r2SCAN predicts that a Si_Sn^{0} center in hexagonal ordered Nb2CSi0.5Sn0.5 in P-6m2, no. 187 (calculated in a cell of 32 atoms) has an average nearest-neighbor outward relaxation at the defect site of -0.039 Å and a largest host-atom relaxation distance of 0.079 Å. r2SCAN gives a V_K^{0} center in tetragonal KN2Ta in I-42d, no. 122 (calculated in a cell of 32 atoms) an average nearest-neighbor outward relaxation at the defect site of 0.036 Å and a largest host-atom relaxation distance of 0.288 Å. r2SCAN predicts that a V_Ge^{0} center in tetragonal ordered Si1.5Ge0.5C in P-4m2, no. 115 (calculated in a cell of 48 atoms) has an average nearest-neighbor outward relaxation at the defect site of -0.267 Å and a largest host-atom relaxation distance of 0.356 Å. r²SCAN+D3(BJ) gives a neutral H vacancy in TaTe2H in R3m (28-atom cell) an average nearest-neighbor outward relaxation at the defect site of 0.104 Å and a largest host-atom relaxation distance of 0.104 Å. r2SCAN gives a neutral Zn vacancy (site 2 of 3) in Sr2Au3Zn4Sn in P-4m2 (30-atom cell) an average nearest-neighbor outward relaxation at the defect site of 0.006 Å and a largest host-atom relaxation distance of 0.109 Å. r2SCAN predicts that a neutral Br vacancy (4-fold site) in Na3Tl2Br5 in C2/m (30-atom cell) has an average nearest-neighbor outward relaxation at the defect site of 0.139 Å and a largest host-atom relaxation distance of 0.439 Å. r²SCAN+D3(BJ) gives a neutral Te vacancy (site 3 of 3) in Hf2NbS3Te3 in P3m1 (36-atom cell) an average nearest-neighbor outward relaxation at the defect site of -0.069 Å and a largest host-atom relaxation distance of 0.094 Å. r2SCAN gives a Ti_Hf^{0} center in orthorhombic ordered Hf0.5Ti0.5Si2 in F222, no. 22 (calculated in a cell of 36 atoms) an average nearest-neighbor outward relaxation at the defect site of -0.050 Å and a largest host-atom relaxation distance of 0.061 Å. r2SCAN predicts that a V_N^{0} center (next to 4 Hf and 2 Zr) in tetragonal Hf2N4NbZr in P4/mmm, no. 123 (calculated in a cell of 32 atoms) has an average nearest-neighbor outward relaxation at the defect site of -0.006 Å and a largest host-atom relaxation distance of 0.050 Å. PBEsol predicts that a V_W^{0} center in orthorhombic B4UW in Cmmm, no. 65 (calculated in a cell of 24 atoms) has an average nearest-neighbor outward relaxation at the defect site of -0.028 Å and a largest host-atom relaxation distance of 0.118 Å. r2SCAN gives a V_Rh^{0} center in cubic HfPdRhSn in F-43m, no. 216 (calculated in a cell of 32 atoms) an average nearest-neighbor outward relaxation at the defect site of -0.014 Å and a largest host-atom relaxation distance of 0.058 Å. HSE06 predicts that a V_Ga^{0} center (site 1 of 3) in rhombohedral ordered In0.25Ga0.75N in R3m, no. 160 (calculated in a cell of 32 atoms) has an average nearest-neighbor outward relaxation at the defect site of 0.239 Å and a largest host-atom relaxation distance of 0.243 Å.